DFT results

## Se dopant in Al12Ga36N48 under an applied strain of +1%
HSE (32% exact exchange) results
ΔE_mix (unstrained binary reference): 2 meV per cation

## Ge-doped Al34Ga14N48
HSE (32% exact exchange) results
ΔE_mix (unstrained binary reference): 9 meV per cation